{"formula": "HgBa2Ca2Fe3O8", "sg": "P4/mmm", "xc": "PET-OMat-S (machine-learned potential)", "elastic constant C44 [GPa]": 13.60, "Poisson's ratio (Hill average)": 0.292, "longitudinal speed of sound in a polycrystal [km/s]": 4.481, "transverse speed of sound in a polycrystal [km/s]": 2.428, "elastic Debye temperature [K]": 318.8}
{"formula": "Be3Cd2Zn2Se7", "sg": "R3m", "xc": "MACE-MPA-0+D3(BJ) (machine-learned potential)", "elastic constant C44 [GPa]": 19.91, "Poisson's ratio (Hill average)": 0.328, "longitudinal speed of sound in a polycrystal [km/s]": 4.379, "transverse speed of sound in a polycrystal [km/s]": 2.217, "elastic Debye temperature [K]": 265.3}